compound, case, theory, remark, transition level above valence band of amorphous InGa3Zn2O8 (-1/-2) [eV]
interstitial O near the interface of amorphous Al2O3 on amorphous InGa3Zn2O8, "1.9 Å into the amorphous InGa3Zn2O8 from interface 1, bonded to 2 Ga + 1 Zn at charge +1, bonded to 1 Ga + 1 In + 1 Zn at charge -2", TASK, one site in one model; a metastable level in HSE06; the glass itself may hold the carrier; includes a wider rearrangement of the stack; the defect moves or rebonds away from this site; not converged with the cell's size; its depth differs with its charge; the same calculation in HSE06 missed its lab check, 0.02